First-principles data

Q: What does DD-PBE0 on HSE06 geometries give for a Ge–Hf defect pair (GeAl–HfAl) in α-alumina (charge +1, spin 1/2, about C3 symmetry, nucleus: O with 2 Al at 1.83 Å and 1 Hf at 2.06 Å, 2.34 Å from the atom with the most spin, mean of 3 alike) (remark: this charge is never the stable one)?
A: The ¹⁷O Fermi contact term is -80.4 MHz, the anisotropic ¹⁷O hyperfine coupling constant b (A∥ = a + 2b) is -18.4 MHz, the ¹⁷O NQCC is -2.52 MHz and the spin density integrated over the atom's Voronoi cell is 0.113 electrons.